DFT results

| crystal | case | theory | ionisation energy [eV] |
|---|---|---|---|
| Ti2S3Se | isolated sheet, -2% uniaxial strain along the shortest lattice vector | DFT-LDA | 6.1 |
| PbO | isolated sheet, in-plane uniaxial ε = +3%, ⊥ shortest lattice translation, other dimensions kept constant | rSCAN | 4.7 |